Calculated properties

According to PBE, a neutral vacant ruthenium site (site 2 of 2) in hexagonal ordered W₀.₅Mo₀.₅Ru₃ in #187 (24-atom cell) has a near-Fermi-level density of states (DOS, window half-width ≈ 0.4 eV) of 1.013 states/eV per atom. According to r2SCAN+D3(BJ), bismuth replacing selenium (site 2 of 3) in rhombohedral Pt₃SSe₅ in #146 (20% Bi) has a near-Fermi-level density of states (DOS, window half-width ≈ 0.4 eV) of 0.273 states/eV per atom. According to PBE, CuPt-type GaAs₀.₅Sb₀.₅ has a near-Fermi-level density of states (DOS, window half-width ≈ 0.4 eV) of 0.048 states/eV per atom. At the r2SCAN+D3(BJ)-ATM level, oxygen replacing nitrogen (site 2 of 2) in monoclinic Ta₅NbN₃ in #8 (1 in 9) shows a near-Fermi-level density of states (DOS, window half-width ≈ 0.4 eV) of 0.378 states/eV per atom. According to WC, Ru substituting for Co in CoNiSi4 in R-3m (1 in 4) has a near-Fermi-level density of states (DOS, window half-width ≈ 0.4 eV) of 0.231 states/eV per atom. At the r2SCAN+rVV10 level, Sb substituting for Te (next to 3 W) in TaWTe4 in P-6m2 (1 in 16) (remark: doubtful: the average over energy may be far from the value at the Fermi level itself, and can even change the other way) shows a near-Fermi-level density of states (DOS, window half-width ≈ 0.4 eV) of 0.473 states/eV per atom. At the r2SCAN level, hexagonal CaCuP in #194 shows a near-Fermi-level density of states (DOS, window half-width ≈ 0.4 eV) of 0.165 states/eV per atom. According to r2SCAN, orthorhombic silver metagermanate in #59 (remark: doubtful) has a near-Fermi-level density of states (DOS, window half-width ≈ 0.4 eV) of 0.060 states/eV per atom. According to LDA (VWN), Bi substituting for Sn (6-fold site) in Pt2Sn3 in P63/mmc (16.7% Bi) (remark: doubtful) has a near-Fermi-level density of states (DOS, window half-width ≈ 0.4 eV) of 0.390 states/eV per atom. According to PBE, a neutral cadmium antisite on the tellurium site (next to 3 Ni and 3 Ti) in a sheet of CdNiTiTe₄ (28-atom cell) has a near-Fermi-level density of states (DOS, window half-width ≈ 0.4 eV) of 0.807 states/eV per atom and a spin polarization near the Fermi level of 6.08 %. At the PBE+D3(BJ) level, chlorine replacing selenium in CdI2-type platinum diselenide (under -1.5% of biaxial strain in the (0001) plane, 1 in 18) shows a near-Fermi-level density of states (DOS, window half-width ≈ 0.4 eV) of 0.301 states/eV per atom. According to RPBE, BaZrAl4Ge4 in P2/m (remark: doubtful: the k-mesh, or the interpolation on it, may be too coarse) has a near-Fermi-level density of states (DOS, window half-width ≈ 0.4 eV) of 0.379 states/eV per atom. According to AM05, triclinic Hf₂ZrTiN₄ in #2 has a near-Fermi-level density of states (DOS, window half-width ≈ 0.4 eV) of 0.364 states/eV per atom. At the LDA level, Fe substituting for Pd in Pd in Fm-3m (1 in 27) (remark: doubtful) shows a near-Fermi-level density of states (DOS, window half-width ≈ 0.4 eV) of 1.680 states/eV per atom. At the optB88-vdW level, rhombohedral HfTa₃C₄ in #166 shows a near-Fermi-level density of states (DOS, window half-width ≈ 0.4 eV) of 0.293 states/eV per atom. At the LDA level, trigonal ordered NbMo₁.₅W₀.₅ in #156 shows a near-Fermi-level density of states (DOS, window half-width ≈ 0.4 eV) of 0.546 states/eV per atom and a NbMo₂–NbW₂ mixing energy (P3̄m1 endmembers as reference) of 0.355 meV/atom. According to PBEsol, a neutral vacant titanium site (site 2 of 3) in monoclinic Ti₃IrSi₄ in #6 (32-atom cell) has a near-Fermi-level density of states (DOS, window half-width ≈ 0.4 eV) of 0.515 states/eV per atom. According to PBEsol, bismuth replacing germanium (next to 4 Si) in trigonal SnSi₂Ge₃ in #156 (1 in 12) has a near-Fermi-level density of states (DOS, window half-width ≈ 0.4 eV) of 0.160 states/eV per atom. According to PBE, orthorhombic Rh₂CdPb₃ in #42 has a near-Fermi-level density of states (DOS, window half-width ≈ 0.4 eV) of 0.568 states/eV per atom. At the SCAN level, tungsten replacing titanium in trigonal TiNbCN in #156 (1 in 9) shows a near-Fermi-level density of states (DOS, window half-width ≈ 0.4 eV) of 0.328 states/eV per atom. According to r2SCAN+D3(BJ), InAl5As6 in P-3m1 has a near-Fermi-level density of states (DOS, window half-width ≈ 0.4 eV) of 0.194 states/eV per atom. According to PBE, D022 NbAl3 in I4/mmm has a near-Fermi-level density of states (DOS, window half-width ≈ 0.4 eV) of 0.155 states/eV per atom. At the PBE level, Mn substituting for Fe (next to 2 Co, 4 Fe and 6 Ni) in Fe2CoNi2 in Cm (16.7% Mn) (remark: doubtful: the average over energy may be far from the value at the Fermi level itself, and can even change the other way) shows a near-Fermi-level density of states (DOS, window half-width ≈ 0.4 eV) of 1.100 states/eV per atom. According to r2SCAN, yttrium replacing hafnium in C15 HfW₂ (1 in 8) has a near-Fermi-level density of states (DOS, window half-width ≈ 0.4 eV) of 0.474 states/eV per atom.